DFT results

| formula | space group | method | result |
|---|---|---|---|
| MgRh2PdC | P4/mmm, no. 123 | r2SCAN | interband ε2 (3 eV) 12; interband ε2 (5 eV) 5.4 |
| Na7O2BrCl2 | I4/mmm, no. 139 | r2SCAN | r2SCAN gap without the coupling 2.64 eV |
| LaRhPdIn | P-6m2, no. 187 | r2SCAN | states at the Fermi level per eV per atom of its element (La 5d) 0.71; states at the Fermi level per eV per atom of its element (La 4f) 0.056; states at the Fermi level per eV per atom of its element (Rh 4d) 0.38; states at the Fermi level per eV per atom of its element (Pd 4d) 0.16; states at the Fermi level per eV per atom of its element (In 5s) 0.045; states at the Fermi level per eV per atom of its element (In 5p) 0.47 |
| Fr2PaCl6 | P-3m1, no. 164 | r2SCAN+rVV10 | mean electron mass 11.00 m_e |